Computed values

MoGeSi (P4/mmm), under biaxial strain of +1.5% in the (001) plane
functional: DFT (PBEsol)
DOS within ~0.2 eV of EF: 0.135 states/eV per atom
strain energy: 8.200 meV per atom
avg. in-plane stress (+ = tension): 6.402 GPa

hcp Hf (P63/mmc)
functional: DFT (PBEsol)
DOS within ~0.2 eV of EF: 0.792 states/eV per atom
direction-averaged Drude plasma frequency: 4.248 eV
unscreened plasma energy in the basal plane: 4.161 eV
intraband plasma frequency ωp (E ∥ c): 4.418 eV
direction-averaged ρλ: 13.55 10⁻¹⁶ Ω m²
(ρλ)_ab: 15.09 10⁻¹⁶ Ω m²